DFT results

Within r²SCAN, LaY3Ga4 (P4/mmm) is found to have a density of states at the Fermi energy of 0.45 per eV per atom.

Within r²SCAN, Ca2ZrIr4Ga3 (P-4m2) is found to have an E_f of -0.7 eV per atom.

Within r²SCAN+U, NpPu2F11 (Ibam) is found to have an E_f of -4.0 eV per atom.

Within r²SCAN+rVV10, C8H18BrNO2SZn (P-1) is found to have a principal component of the electric field gradient at the bromine site of 19.7 ×10²¹ V/m², an asymmetry parameter of the electric field gradient at Br of 0.02, a Br NQCC (absolute value) of 147 MHz and a highest Br NQR frequency of 73.6 MHz.

NbMn4Fe (F-43m) was studied in r²SCAN, where its interband ε_2 at 0.5 eV equals 87, its interband ε_2 at 0.75 eV equals 55, its interband ε_2 at 1 eV equals 53, its interband ε_2 at 1.25 eV equals 50, its interband ε_2 at 1.5 eV equals 42 and its interband ε_2 at 2 eV equals 33.

Sc2Pd2Si3 (Cmcm) was studied in r²SCAN, where its L* (CIELAB colour) equals 76, its CIE 1976 a* coordinate equals 0.00, its colour coordinate b* equals 3 and its C*_ab equals 3.

Sr4CoSbO8 (Cmmm) was studied in r²SCAN+U, where its rigidity modulus equals 63.1 GPa, its modulus of elasticity in tension equals 160 GPa, its Poisson's ratio σ equals 0.27, its density ρ equals 5.55 g/cm³, its bulk modulus B equals 113 GPa and its universal elastic anisotropy index equals 0.18.

Within r²SCAN+rVV10 shifted to the HSE06 gap, BaAgSeBr (R-3m) is found to have a n_o(589 nm) of 2.41 and a refractive index n in the crystallographic c direction at λ = 589 nm of 2.29.